## ZnTe
revPBE+D3(BJ) results
electron effective mass m*: 0.10 m₀
measured: electron mass = 0.122 m_e (cubic)